Cs<sub>4</sub>Au<sub>2</sub>PAs (Amm2) by DSH => calculated band gap 1.88 eV
TiPSe (Immm), on the lattice of ZrPSe by DFT-r2SCAN => density of states within about 0.2 eV of the Fermi level 0.280 states/eV per atom
TiMoN<sub>2</sub> (P-6), on the lattice of ZrMoN2 by DFT-HSE06 => calculated band gap 0.00 eV
Ti<sub>2</sub>Pt<sub>2</sub>NiCuZn<sub>2</sub> (P-4m2) by DFT-PBEsol => formation energy -0.55 eV per atom